First-principles data

transition-state theory on r2SCAN+rVV10 gives an Ir monomer at a close-packed step on Ag(100) (remark: this method missed its lab check on barriers; the adatom is metastable, as it's lower once it enters or rearranges the surface; the prefactor is assumed, and may be tenfold off) a single-path rate of adatom descent at the step via atomic exchange at 25 °C of 1.3e+08 s⁻¹, a single-path rate of adatom descent at the step via atomic exchange at 100 °C of 1e+09 s⁻¹, a single-path rate of adatom descent at the step via atomic exchange at 250 °C of 1e+10 s⁻¹ and a single-path rate of adatom descent at the step via atomic exchange at 400 °C of 3.8e+10 s⁻¹.